- InGaSSe (R3m), sheet, 2 layers: HSE06@PBE (remark: doubtful) ionisation energy 6.62 eV